Simulation summary

C<sub>5</sub>H<sub>6</sub>AgClN<sub>2</sub>O<sub>4</sub> [No. 2] by r2SCAN+rVV10 -> mean on-site interatomic force constant (IFC) for Ag 99 N/m, mean on-site interatomic force constant (IFC) for C 814 N/m, mean on-site interatomic force constant (IFC) for O 333 N/m, mean on-site interatomic force constant (IFC) for N 721 N/m, mean on-site interatomic force constant (IFC) for H 244 N/m, mean on-site interatomic force constant (IFC) for Cl 1274 N/m
ZnMnTeO6 [P-31c] by r2SCAN+U -> mean on-site interatomic force constant (IFC) for Zn 85 N/m, mean on-site interatomic force constant (IFC) for Mn 504 N/m, mean on-site interatomic force constant (IFC) for Te 723 N/m, mean on-site interatomic force constant (IFC) for O 249 N/m
Bi4SnSe7 [P-3m1] by r2SCAN+rVV10 -> mean on-site interatomic force constant (IFC) for Bi 85 N/m, mean on-site interatomic force constant (IFC) for Sn 51 N/m, mean on-site interatomic force constant (IFC) for Se 71 N/m
Fe<sub>2</sub>SnP<sub>3</sub>O<sub>12</sub> [No. 167] by r2SCAN+U (remark: Force constants that were fitted to randomly displaced supercells do give a clearly imaginary mode, which these waves may have missed) -> mean on-site interatomic force constant (IFC) for Fe 266 N/m, mean on-site interatomic force constant (IFC) for Sn 148 N/m, mean on-site interatomic force constant (IFC) for P 966 N/m, mean on-site interatomic force constant (IFC) for O 334 N/m